First-principles data

At the SevenNet-l3i5 (machine-learned potential) level, ZnCuAs (space group #216) shows an elastic tensor component C11 of 73.98 GPa, an elastic tensor component C12 of 73.98 GPa and an elastic tensor component C44 of 17.95 GPa. According to MACE-MPA-0 (machine-learned potential), Nb (space group Im-3m) has an elastic tensor component C11 of 233.4 GPa, an elastic tensor component C12 of 120.2 GPa and an elastic tensor component C44 of -16.71 GPa. In experiments on it, the C11 is 246 GPa (bcc), the C12 is 135 GPa (bcc) and the C44 is 29 GPa (bcc, single crystal, 300 K, adiabatic). According to CHGNet 0.3.0 (machine-learned potential), CdTe (space group I-4m2) (on the lattice of MnTe) (remark: doubtful) has an elastic tensor component C11 of 73.75 GPa, an elastic tensor component C12 of 78.50 GPa and an elastic tensor component C44 of -4.19 GPa. At the PBEsol level, Al6La (space group #221) (remark: doubtful: the cell is unstable against strain in DFT) shows an elastic tensor component C11 of 92.22 GPa, an elastic tensor component C12 of 12.85 GPa and an elastic tensor component C44 of -20.83 GPa. According to PET-MAD-S 1.6+D3(BJ) (machine-learned potential), AuScF4 (space group #166) has an elastic tensor component C11 of 128.7 GPa, an elastic tensor component C12 of 109.4 GPa, an elastic tensor component C13 of 83.06 GPa, an elastic tensor component C33 of 151.7 GPa and an elastic tensor component C44 of -88.15 GPa. According to SevenNet-l3i5 (machine-learned potential), CdPbSe2 (space group #160) has an elastic tensor component C11 of 43.17 GPa, an elastic tensor component C12 of 26.54 GPa, an elastic tensor component C13 of 28.94 GPa, an elastic tensor component C33 of 62.39 GPa and an elastic tensor component C44 of -0.41 GPa. According to MACE-MPA-0 (machine-learned potential), MoGePt (space group #107) (remark: doubtful: it relaxed to a cell whose proportions differ from the given one's by over 8%) has an elastic tensor component C11 of 193.0 GPa, an elastic tensor component C12 of 155.8 GPa, an elastic tensor component C13 of 144.7 GPa, an elastic tensor component C33 of 189.1 GPa and an elastic tensor component C44 of -27.56 GPa. At the r2SCAN+D3(BJ) level, MoSnS4 (space group P-6m2) (remark: doubtful: the cell is unstable against strain in DFT) shows an elastic tensor component C11 of 193.7 GPa, an elastic tensor component C12 of 60.40 GPa, an elastic tensor component C13 of 8.51 GPa, an elastic tensor component C33 of 43.41 GPa and an elastic tensor component C44 of -99.86 GPa. According to r²SCAN, CsCl-type RuTa (remark: doubtful: the cell is unstable against strain in DFT) has an elastic tensor component C11 of 116.7 GPa, an elastic tensor component C12 of 346.8 GPa and an elastic tensor component C44 of 87.32 GPa. At the LDA level, PbZnTe2 (space group P-4m2) (remark: doubtful: the cell is unstable against strain in DFT) shows an elastic tensor component C11 of 50.89 GPa, an elastic tensor component C12 of 23.78 GPa, an elastic tensor component C13 of 37.65 GPa, an elastic tensor component C33 of 67.84 GPa and an elastic tensor component C44 of -26.07 GPa. According to SevenNet-0+D3(BJ) (machine-learned potential), K2CaH2I2 (space group P4/mmm) has an elastic tensor component C11 of 33.23 GPa, an elastic tensor component C12 of 14.93 GPa, an elastic tensor component C13 of 1.58 GPa, an elastic tensor component C33 of 25.92 GPa and an elastic tensor component C44 of -2.49 GPa. At the LDA level, cadmium chloride (space group #137) (remark: doubtful: it relaxed to a cell whose proportions differ from the given one's by over 8%) shows an elastic tensor component C11 of 67.28 GPa, an elastic tensor component C12 of 87.97 GPa, an elastic tensor component C13 of 41.95 GPa, an elastic tensor component C33 of 59.72 GPa and an elastic tensor component C44 of -15.64 GPa.